First-principles data

According to r²SCAN, 90° Shockley partial dislocation with an Al interstitial in cubic Si (space group Fd-3m) (Burgers vector 1/6⟨112⟩, line along ⟨110⟩, glide plane (111), core structure: glide set, with the double-period reconstruction, one defect per 15.4 Å of line) (remark: this method missed its lab check) has a segregation energy to the dislocation with E$_{F}$ at VBM + 0.07 eV, sign chosen so that positive means attraction of 1.08 eV and a segregation energy to the dislocation with E$_{F}$ at VBM + 0.59 eV, sign chosen so that positive means attraction of 1.08 eV.